r2SCAN+U run on LiCu3Mn5O12 (#24) finished: bulk modulus = 154 GPa